Computed values

DFT-r2SCAN run on Ca3Ir2 (space group R-3), (10-10) surface finished: surface energy = 0.78 J/m^2
DFT-r2SCAN run on Ca2Cu2Al (space group Immm) finished: shear modulus G = 29 GPa, tensile modulus = 73 GPa
r2SCAN+rVV10 run on AgCu2SbSe4 (space group I-42m) finished: mean atomic volume = 23.8 Å3/atom
r2SCAN+U+rVV10 run on nickelous nitrate (space group C2/c) finished: crystallographic density D_x = 2.60 g/cm^3, ΔE vs. competing phases = 65 meV per atom
harmonic phonons (r2SCAN, with PBEsol+U's Born charges) run on K8Ba3PbIr4O16 (space group Fmm2) finished: r2SCAN-calculated lowest optical vibrational frequency at Γ (minus sign for imaginary modes) = 27 1/cm, frequency of the top phonon branch at Γ at the r2SCAN level, ignoring LO-TO splitting = 749 1/cm, minimum r2SCAN phonon frequency at cell-doubling zone-boundary points (negative if imaginary) = 21 1/cm, wavenumber of the largest imaginary mode at the r²SCAN level (written as negative, 0 if absent) = 0 1/cm, maximum phonon wavenumber at the r2SCAN level = 749 1/cm, average phonon frequency ⟨ω⟩ calculated with r2SCAN = 249 1/cm
DFT-r2SCAN run on LiPd2ScSe2 (space group I-42d) finished: shear modulus G = 17 GPa, tensile modulus = 47 GPa
DFT-r2SCAN run on Mg3Ni2 (space group P-3m1), (10-10) surface, no spin finished: surface energy = 1.07 J/m^2
r2SCAN+rVV10 run on BaHgSe2 (space group Pca21) finished: crystallographic density D_x = 6.66 g/cm^3, ΔE vs. competing phases = 29 meV per atom, energy of cohesion = 3.43 eV/atom